HSE06 predicts that the B_i^{×} defect in tetragonal Ba-Ni-Au compound BaNi4Au8 (space group I4/mmm) (26-atom supercell, referenced to the pure elements) (remark: doubtful: it includes the strain energy of another functional's geometry) has a formation enthalpy of 0.80 eV.

PET-OMat-S (machine-learned potential) predicts that the Va_W^{×} defect (15-fold site) in orthorhombic tungsten rhodium boride (W3RhB3) (space group Cmcm) (42-atom supercell, referenced to the pure elements) has a formation enthalpy of 2.38 eV.